- Na3Li3Fe2(CO3)2(PO4)2 (P1): r2SCAN+U mean Bader basin volume (Na) 8.3 Å³, mean Bader basin volume (Li) 3.4 Å³, mean Bader basin volume (Fe) 10.2 Å³, mean Bader basin volume (C) 3.4 Å³, mean Bader basin volume (P) 2.8 Å³, mean Bader basin volume (O) 15.6 Å³